First-principles data

Zn2GeSiN4 (P21, No. 4), (001) in-plane biaxial strain of +3% by PBEsol -> longest Ge–neighbour distance in the first coordination sphere 1.892 Å, (001) out-of-plane strain -1.867 %
Ge3Si3N8 (C2), -1% uniaxial strain along [100] by PBE -> longest Ge–neighbour distance in the first coordination sphere 1.881 Å, average transverse strain 0.248 %
SnSi3C2Ge2 (Cm), +1% biaxial strain in the (010) plane by PBE -> longest Ge–neighbour distance in the first coordination sphere 3.048 Å, (010) out-of-plane strain -0.298 %
GeSi2 (Cm, No. 8), uniaxial [100] strain of -1% by PBEsol -> longest Ge–neighbour distance in the first coordination sphere 2.452 Å, average transverse strain 0.235 %
Rb2GeSe3 (C2/m, No. 12), (001) in-plane biaxial strain of +3% by PBEsol -> longest Ge–neighbour distance in the first coordination sphere 2.442 Å, (001) out-of-plane strain -1.734 %
Si2GeO6 (C2, No. 5), (001) in-plane biaxial strain of +3.6% by PBEsol -> longest Ge–neighbour distance in the first coordination sphere 1.760 Å, (001) out-of-plane strain -1.350 %
Ge2Sb2Te5 (Cm, No. 8), uniaxial [010] strain of +1.2% by PBEsol -> longest Ge–neighbour distance in the first coordination sphere 3.221 Å, average transverse strain -0.047 %
ordered Ge0.25Si0.75 (P21/m, No. 11), at 1.5 gigapascals by PBE -> longest Ge–neighbour distance in the first coordination sphere 2.427 Å, ΔV/V -1.748 %
Pt7NiGe4Si4 (Pm, No. 6), (001) in-plane biaxial strain of +1.5% by PBE -> longest Ge–neighbour distance in the first coordination sphere 3.027 Å, (001) out-of-plane strain -1.555 %
ordered PtGe0.5Si0.5 (Pmc21, No. 26), (001) in-plane biaxial strain of +1% by PBEsol -> longest Ge–neighbour distance in the first coordination sphere 2.955 Å, (001) out-of-plane strain -1.111 %
ordered Ge0.25Si0.75O2 (C2, No. 5), (100) in-plane biaxial strain of -1.6% by PBEsol -> longest Ge–neighbour distance in the first coordination sphere 1.743 Å, (100) out-of-plane strain 0.092 %
Li4Cd2SnGeS8 (Pm, No. 6), at 2 gigapascals by r²SCAN -> longest Ge–neighbour distance in the first coordination sphere 2.218 Å, ΔV/V -4.362 %
ordered Si0.5Ge0.125Sn0.375 (Cmm2, No. 35), (001) in-plane biaxial strain of +0.8% by r²SCAN -> longest Ge–neighbour distance in the first coordination sphere 2.639 Å, (001) out-of-plane strain -0.649 %
TiGeO4 (Pmmm, No. 47), uniaxial [100] strain of +2% by PBE -> longest Ge–neighbour distance in the first coordination sphere 1.974 Å, average transverse strain -0.689 %
HfGeZr2O8 (P1, No. 1), uniaxial [100] strain of +0.75% by PBE -> longest Ge–neighbour distance in the first coordination sphere 1.935 Å, average transverse strain -0.183 %
ordered Ge0.5Si2.5N4 (Pm, No. 6), (010) in-plane biaxial strain of +1.5% by PBEsol -> longest Ge–neighbour distance in the first coordination sphere 1.853 Å, (010) out-of-plane strain -0.600 %
PdNiGe2 (Pmn21), -2.4% biaxial strain in the (001) plane by PBEsol -> longest Ge–neighbour distance in the first coordination sphere 2.818 Å, (001) out-of-plane strain 3.097 %
ordered Co2Si0.25Ge0.75 (Imm2, No. 44), at 4 gigapascals by PBEsol -> longest Ge–neighbour distance in the first coordination sphere 2.574 Å, ΔV/V -1.602 %
ordered Ge0.2Si0.8 (Cm, No. 8), (100) in-plane biaxial strain of +1% by PBE -> longest Ge–neighbour distance in the first coordination sphere 2.449 Å, (100) out-of-plane strain -0.480 %
GeWO5 (Pmma, No. 51), uniaxial [100] strain of +1.5% by PBE -> longest Ge–neighbour distance in the first coordination sphere 1.991 Å, average transverse strain -0.431 %
Sn3GeO4 (Cm), at 2 GPa by rev-vdW-DF2 -> longest Ge–neighbour distance in the first coordination sphere 1.951 Å, ΔV/V -6.041 %
GeSe2 (Fdd2, No. 43) by PBE -> longest Ge–neighbour distance in the first coordination sphere 2.405 Å